With GGA-PBEsol, we obtain for ordered Ba0.5Sr0.5MnO3 (No. 123) (remark: not the ground state) a mass density of 6.293 g/cm3, a mean nearest-neighbour (NN) spacing of 2.069 Å, an a-axis length of 3.848 Å, a cell length c of 7.680 Å and a Mn-site bond length averaged over the 6 nearest neighbours of 1.923 Å. With GGA-PBE, we obtain for La2MnFeO6 (No. 225) (remark: doubtful) a mass density of 6.835 g/cm3, a mean nearest-neighbour (NN) spacing of 2.085 Å, an a-axis length of 7.780 Å and a Fe-site bond length averaged over the 6 nearest neighbours of 1.980 Å. With GGA-PBE, we obtain for CaAg4Cd2Sn (No. 166) a mass density of 7.773 g/cm3, a mean nearest-neighbour (NN) spacing of 2.946 Å, an a-axis length of 4.881 Å, a cell length c of 25.32 Å and a Ca-site bond length averaged over the 8 nearest neighbours of 3.124 Å. Calculations on La2Ag4LiMg (No. 123) with r²SCAN yield a mass density of 6.511 g/cm3, a mean nearest-neighbour (NN) spacing of 3.129 Å, an a-axis length of 5.112 Å, a cell length c of 7.226 Å and a Li-site bond length averaged over the 8 nearest neighbours of 3.133 Å. Calculations on WAs2 (No. 139) with GGA-PBEsol yield a mass density of 10.46 g/cm3, a mean nearest-neighbour (NN) spacing of 2.654 Å, an a-axis length of 3.096 Å, a cell length c of 11.05 Å and an As-site bond length averaged over the 10 nearest neighbours of 2.934 Å. With GGA-PBEsol, we obtain for Mg2LuB6 (No. 65) a mass density of 5.331 g/cm3, a mean nearest-neighbour (NN) spacing of 2.023 Å, an a-axis length of 3.126 Å, a b-axis length of 16.07 Å, a cell length c of 3.576 Å and a Lu-site bond length averaged over the 12 nearest neighbours of 2.549 Å. With GGA-PBE, we obtain for ordered CoCuIn0.5Ga0.5 (No. 187) a mass density of 8.795 g/cm3, a mean nearest-neighbour (NN) spacing of 2.451 Å, an a-axis length of 4.250 Å, a cell length c of 5.183 Å and a Co-site bond length averaged over the 14 nearest neighbours of 2.749 Å. With GGA-PBEsol, we obtain for Pb4C3Ge (No. 115) a mass density of 9.064 g/cm3, a mean nearest-neighbour (NN) spacing of 2.365 Å, an a-axis length of 3.840 Å, a cell length c of 11.65 Å and an average first-shell bond length around the Pb site of 2.319 Å. With GGA-PBEsol, we obtain for In3Ga3N2As4 (Pm) a mass density of 5.912 g/cm3, a mean nearest-neighbour (NN) spacing of 2.246 Å, an a-axis length of 6.774 Å, a b-axis length of 3.859 Å, a cell length c of 9.470 Å and a lattice angle β of the conventional cell of 91.15 °. With GGA-PBE, we obtain for TaWS8 (P422) a mass density of 5.490 g/cm3, a mean nearest-neighbour (NN) spacing of 2.305 Å, an a-axis length of 5.552 Å, a cell length c of 6.096 Å and a S-site bond length averaged over the 5 nearest neighbours of 2.613 Å. Calculations on hexagonal NiSe (No. 194) with GGA-PBE yield a mass density of 7.383 g/cm3, a mean nearest-neighbour (NN) spacing of 2.504 Å, an a-axis length of 3.701 Å, a cell length c of 5.220 Å and a Ni-site bond length averaged over the 6 nearest neighbours of 2.504 Å. In the lab, NiSe (P63/mmc) shows a density of 7.2 g/cm³ (hexagonal, 298 K) and a = 3.7, c = 5.3 Å (NiAs type). With GGA-PBEsol, we obtain for ordered Ca0.5Sr0.5Hf0.5Ti0.5O3 (No. 25) a mass density of 5.795 g/cm3, a mean nearest-neighbour (NN) spacing of 2.030 Å, an a-axis length of 5.568 Å, a b-axis length of 5.578 Å and a Ca-site bond length averaged over the 12 nearest neighbours of 2.834 Å. With GGA-PBEsol, we obtain for CoIr2Si6 (No. 139) a mass density of 7.885 g/cm3, a mean nearest-neighbour (NN) spacing of 2.381 Å, an a-axis length of 3.862 Å, a cell length c of 17.28 Å and an Ir-site bond length averaged over the 8 nearest neighbours of 2.454 Å. Calculations on HfSnSe4 (No. 65) with GGA-PBE yield a mass density of 6.168 g/cm3, a mean nearest-neighbour (NN) spacing of 2.668 Å, an a-axis length of 9.005 Å, a b-axis length of 9.208 Å, a cell length c of 3.981 Å and a Se-site bond length averaged over the 3 nearest neighbours of 2.704 Å. Calculations on In2AlAsSb2 (No. 156) with GGA-PBEsol yield a mass density of 5.216 g/cm3, a mean nearest-neighbour (NN) spacing of 2.679 Å, an a-axis length of 4.411 Å, a cell length c of 10.87 Å and an In-site bond length averaged over the 4 nearest neighbours of 2.752 Å. Calculations on WCrO6 (No. 123) with GGA-PBEsol yield a mass density of 5.421 g/cm3, a mean nearest-neighbour (NN) spacing of 1.820 Å, an a-axis length of 5.220 Å, a cell length c of 3.729 Å and a Cr-site bond length averaged over the 6 nearest neighbours of 1.817 Å. Calculations on ordered In0.5Ga0.5Sb0.25As0.75 (No. 160) with r²SCAN yield a mass density of 5.463 g/cm3, a mean nearest-neighbour (NN) spacing of 2.547 Å, an a-axis length of 4.241 Å, a cell length c of 41.90 Å and a Sb-site bond length averaged over the 4 nearest neighbours of 2.751 Å. Calculations on LaScAl2O6 (R32) with GGA-PBE yield a mass density of 5.291 g/cm3, a mean nearest-neighbour (NN) spacing of 1.975 Å, an a-axis length of 5.288 Å, a cell length c of 12.98 Å and a Sc-site bond length averaged over the 3 nearest neighbours of 2.105 Å. With GGA-PBEsol, we obtain for InGa2Al3As6 (Pm) a mass density of 4.594 g/cm3, a mean nearest-neighbour (NN) spacing of 2.467 Å, an a-axis length of 5.715 Å, a b-axis length of 4.067 Å, a cell length c of 12.21 Å and a lattice angle β of the conventional cell of 90.01 °. With PBE+D3(BJ), we obtain for W2In2PSi (Amm2) a mass density of 9.840 g/cm3, a mean nearest-neighbour (NN) spacing of 2.573 Å, an a-axis length of 3.080 Å, a b-axis length of 3.256 Å, a cell length c of 22.09 Å and a Si-site bond length averaged over the 5 nearest neighbours of 2.576 Å. With GGA-PBEsol, we obtain for ZrOTe (P-4m2) a mass density of 5.637 g/cm3, a mean nearest-neighbour (NN) spacing of 2.372 Å, an a-axis length of 3.690 Å, a cell length c of 10.16 Å and a Te-site bond length averaged over the 2 nearest neighbours of 2.739 Å. With PBE+D3(BJ), we obtain for ordered SnS0.5Se1.5 (No. 164) (P-3m1 ordering, 12% unlike pairs) a mass density of 5.680 g/cm3, a mean nearest-neighbour (NN) spacing of 2.683 Å, an a-axis length of 3.792 Å and a cell length c of 23.77 Å. With GGA-PBE, we obtain for In2O (No. 224) (remark: doubtful) a mass density of 6.079 g/cm3. In the lab, In2O (phase not stated) shows a density of 6.99 g/cm³. Calculations on rocksalt ScN (ε_[110] = -2.4%, uniaxial) with GGA-PBEsol yield a mass density of 4.464 g/cm3, a mean nearest-neighbour (NN) spacing of 2.211 Å, a minimum distance from Sc to its nearest neighbors of 2.211 Å, a first-shell Sc bond distance (max.) of 2.244 Å and an average lateral strain of 0.466 %. As measured, unstrained ScN (Fm-3m) has a density of 4.2 g/cm³. With PBE+D3(BJ), we obtain for Sn2PtSe6 (No. 164) a mass density of 7.139 g/cm3, a mean nearest-neighbour (NN) spacing of 2.661 Å, an a-axis length of 3.819 Å, a cell length c of 16.69 Å and a Se-site bond length averaged over the 3 nearest neighbours of 2.662 Å. Calculations on MnPbS2 (C2/m) with GGA-PBE yield a mass density of 6.244 g/cm3, a mean nearest-neighbour (NN) spacing of 2.708 Å, an a-axis length of 6.757 Å, a b-axis length of 3.889 Å, a cell length c of 6.984 Å and a lattice angle β of the conventional cell of 109.0 °. Calculations on A15 V3Au with GGA-PBE yield a mass density of 10.06 g/cm3, a mean nearest-neighbour (NN) spacing of 2.507 Å, an a-axis length of 4.870 Å and a V-site bond length averaged over the 14 nearest neighbours of 2.830 Å. As measured, V3Au (Pm-3n) has a = 4.88 Å (A15). With GGA-PBE, we obtain for rock-salt RbF (Fm-3m) (-3% biaxial strain in the (110) plane) a mass density of 3.796 g/cm3, a mean nearest-neighbour (NN) spacing of 2.785 Å, a minimum distance from Rb to its nearest neighbors of 2.785 Å, a first-shell Rb bond distance (max.) of 2.866 Å and an out-of-plane strain normal to (110) of 2.559 %. Experiment gives unstrained RbF (rock-salt, Fm-3m) a density of 3.74 g/cm³. With GGA-PBEsol, we obtain for Mo3CrN4 (No. 187) (P3m1 ordering, 6% unlike pairs) a mass density of 8.810 g/cm3, a mean nearest-neighbour (NN) spacing of 2.114 Å, an a-axis length of 2.800 Å and a cell length c of 21.98 Å. Calculations on HfW5N6 (No. 12) with GGA-PBEsol yield a mass density of 15.34 g/cm3, a mean nearest-neighbour (NN) spacing of 2.083 Å, an a-axis length of 9.855 Å, a b-axis length of 4.177 Å, a cell length c of 6.317 Å and a lattice angle β of the conventional cell of 100.2 °. Calculations on ZrSi (No. 65) with GGA-PBEsol yield a mass density of 5.656 g/cm3, a mean nearest-neighbour (NN) spacing of 2.738 Å, an a-axis length of 3.893 Å, a b-axis length of 4.675 Å, a cell length c of 3.850 Å and a Zr-site bond length averaged over the 12 nearest neighbours of 2.936 Å. In the lab, ZrSi (phase not stated) shows a density of 5.654 g/cm³ (X-ray). Calculations on NiPt3Ge2Si2 (Pm) with GGA-PBE yield a mass density of 11.41 g/cm3, a mean nearest-neighbour (NN) spacing of 2.425 Å, an a-axis length of 5.636 Å, a b-axis length of 3.613 Å, a cell length c of 6.040 Å and a lattice angle β of the conventional cell of 90.16 °.